DFT results

| Compound | Case | Method | Remark | Result |
|---|---|---|---|---|
| gaseous AgCl(NH3) | name: amminechlorosilver | binary-encounter-Bethe (BEB) theory on Hartree-Fock orbitals with an ωB97M-V threshold | not checked against measurements; Hartree-Fock's electronic state may differ from DFT's | peak electron-impact TICS 12.1 Å²; electron energy E_max at peak ionization cross section 74 eV |
| gaseous SiBr2(CH3)2 | 10 Pa in 100 Pa N2 | unimolecular rate theory on CCSD(T)//PBE0-D3(BJ) | the same calculation in ωB97M-V missed its lab check on main-group rates; faster routes may be missing | log10 of the total unimolecular decomposition rate constant in s⁻¹ at 100 °C, one-step channels -30.3; log10 of the total unimolecular decomposition rate constant in s⁻¹ at 200 °C, one-step channels -21.0; log10 of the total unimolecular decomposition rate constant in s⁻¹ at 300 °C, one-step channels -14.8; log10 of the total unimolecular decomposition rate constant in s⁻¹ at 400 °C, one-step channels -10.4; decomposition temperature at a total one-step unimolecular rate of 0.01 s⁻¹ 685 °C |